Computed values

Calculations on a Zn atom (neighbours O at 1.85 and 1.96 Å; H at 1.55 Å; nearest metal In at 3.24 Å; 1.55 Å from the defect) at interstitial H (charge -1; as H on metal; nearest metals Zn at 1.6 Å, In at 2.5 Å, Zn at 2.7 Å, Zn at 3.0 Å and In at 3.1 Å) in reduced-density amorphous InGaZnO4 (ρ = 4.75 g cm⁻³) with r²SCAN (remark: such values missed their lab check; a learned potential made the glass; usually not the lowest form at this charge; includes a lasting rearrangement of the glass) yield a ⁶⁷Zn NMR quadrupolar coupling parameter C_Q of 53.4 MHz and an EFG tensor asymmetry of 0.64.